{"formula": "GdCoTeO6", "sg": "No. 163", "xc": "r2SCAN+U", "average net Bader charge per Gd atom [e]": 2.30, "average net Bader charge per Co atom [e]": 1.54, "average net Bader charge per Te atom [e]": 3.43, "average net Bader charge per O atom [e]": -1.21}